We ran r²SCAN on the TiV₅ (111̄) surface [C2/m, monoclinic] and found that its work function is 3.73 eV.
We ran r2SCAN+U on BaNi2F6 [P-31m] (remark: the magnetic order is undecided) and found that its largest atomic moment is 1.75 μB, its magnetisation is 0.34 T and its lead of parallel spins over the best other order is 0.0 meV per magnetic atom.
When the stannite-type CuZn₂InS₄ (101) surface is calculated with r²SCAN, the surface energy is 0.60 J/m².
When BiNb₂O₆ [C2/m, monoclinic] is calculated with r²SCAN, the shear modulus is 52 GPa and the Young's modulus is 136 GPa.